DFT results

We ran PBEsol on a free-standing 2D crystal of MoSTe (remark: doubtful) and found that its electron effective mass is 0.74 m_e.
When ordered Mg0.5Zn0.5Si0.5Ge0.5O3 [R3] ([0001] axis strained uniaxially by -0.5%) is calculated with PBE, the electron effective mass is 0.33 m_e.
We ran LDA on spinel MgGa2O4 [Fd-3m] and found that its electron effective mass is 0.29 m_e.
We ran PBE on TiGe2O6 [C2] (biaxial ε_∥ = -3%, (010) plane) and found that its electron effective mass is 1.22 m_e.
We ran PBEsol on ordered Al0.25Ga0.75P [R3m] and found that its electron effective mass is 0.33 m_e.
We ran PBEsol on Ti2SrPbO6 [Fm-3m] (remark: doubtful) and found that its electron effective mass is 0.59 m_e.
When WMo3S8 [Imm2] (+1.6% biaxial strain in the (010) plane, other dimensions held) is calculated with PBE+D3(BJ) (remark: doubtful), the electron effective mass is 0.64 m_e.
When PbTi2GeO6 [P4mm] is calculated with LDA, the electron effective mass is 0.96 m_e.
When In3GaSe2S2 [R3m] (-1% biaxial strain in the (0001) plane) is calculated with PBE+D3(BJ), the electron effective mass is 0.12 m_e.
We ran r2SCAN+SOC on a free-standing 2D crystal of ordered WSe1.5Te0.5 (+0.8% in-plane biaxial strain) and found that its electron effective mass is 0.40 m_e.
We ran PBE+D3 on LiSbF6 (lithium hexafluoroantimonate) [R-3] and found that its electron effective mass is 1.06 m_e.
When ordered Sn0.25Ge0.5Si0.25O2 [C2/m] (under biaxial strain of +1% in the (001) plane, other dimensions fixed) is calculated with MS2, the electron effective mass is 0.24 m_e.
We ran PBE+D3 on ordered Sn1.5Ge0.5SiN4 [Pm] and found that its electron effective mass is 0.24 m_e.
When MgZnSe2 [R-3m] (+1% uniaxial strain along [0001]) is calculated with PBE (remark: doubtful: the gap is so narrow that the bands may be inverted), the electron effective mass is 0.21 m_e.
When TiGeSiO6 [P2] (-2.4% uniaxial strain along [001]) is calculated with r²SCAN, the electron effective mass is 3.43 m_e.
When Al3PAs2 [Cm] is calculated with PBE (remark: doubtful), the electron effective mass is 0.32 m_e.
We ran BLYP on ZnPbS2 [P-4m2] and found that its electron effective mass is 0.36 m_e.
We ran PBE+D3(BJ) on SnHf2S6 [P-3m1] and found that its electron effective mass is 0.50 m_e.
When ordered CsSnCl1.5Br1.5 [Pmm2] (biaxial ε_∥ = +2.4%, (001) plane) is calculated with MS2, the electron effective mass is 0.25 m_e.
We ran r²SCAN on CuNaS [P4/nmm] (biaxial ε_∥ = +1%, (001) plane) and found that its electron effective mass is 0.18 m_e.
When a sheet of Hf2ZrS6 (-1% biaxial strain in its plane) is calculated with PBE (remark: doubtful), the electron effective mass is 0.42 m_e.
We ran PBEsol+U on Cr2InAgO8 [I-4] (remark: doubtful) and found that its electron effective mass is 0.93 m_e.
We ran PBEsol on InNaI2O6 [Pc] (biaxial ε_∥ = -0.75%, (001) plane) (remark: doubtful) and found that its electron effective mass is 0.91 m_e.
We ran LDA on PbCdTe2 [P3m1] (at 0.5 GPa) and found that its electron effective mass is 0.28 m_e.